Calculated properties

SnAuPd2 (space group P4/mmm, No. 123), neutral Pd-on-Sn antisite defect, 32-atom supercell / r²SCAN / mean outward displacement of first-shell atoms from the defect site -0.012 angstrom / maximum change in position of a host atom 0.080 angstrom